First-principles data

Crystal & Case & Theory & Result \\
\hline
TS of the silylation MoI$_4$(g) + SiHCl$_3$(g) → Mo(SiCl$_3$)I$_3$(g) + HI(g) & triplet channel & ωB97X-V & modulus of the imaginary frequency ω‡ 409 cm-1; Mo–H distance for the extra bond between the two reactants 1.83 Å; Mo-H Mayer bond order (extra bond between the reactants) 0.33; sum of Hirshfeld atomic charges Σq over the fragment from reactant 1 0.01 e; integrated spin density on the atoms of reactant 1 1.99 \\
transition state of the gas-phase protolysis SiH(N(CH3)2)(OCH3)2 + CH3OH → Si(N(CH3)2)(OCH3)3 + H2 & singlet pathway & ωB97X-D3(BJ) & modulus of the imaginary frequency ω‡ 1102 cm-1; Si–H distance for the extra bond between the two reactants 1.90 Å; Si-H Mayer bond order (extra bond between the reactants) 0.15; sum of Hirshfeld atomic charges Σq over the fragment from reactant 1 -0.11 e \\
transition state for the gas-phase ligand-exchange reaction Co(CH$_2$CHCH$_2$)(CO)$_3$ + SiH$_2$I$_2$ → CoI(CO)$_3$ + SiH$_2$ICH$_2$CHCH$_2$ & singlet pathway & ωB97X-D3(BJ) & modulus of the imaginary frequency ω‡ 90 cm-1; Co–Si distance for the extra bond between the two reactants 2.98 Å; Co-Si Mayer bond order (extra bond between the reactants) 0.12; Co–H distance for the extra bond between the two reactants 2.04 Å; Co-H Mayer bond order (extra bond between the reactants) 0.13; sum of Hirshfeld atomic charges Σq over the fragment from reactant 1 0.46 e \\
the transition state of the gas-phase abstraction Si(CH3)4 + O → Si(CH2)(CH3)3 + OH & triplet path & ωB97X-D3(BJ) & modulus of the imaginary frequency ω‡ 1500 cm-1; sum of Hirshfeld atomic charges Σq over the fragment from reactant 1 0.14 e; integrated spin density on the atoms of reactant 1 0.55 \\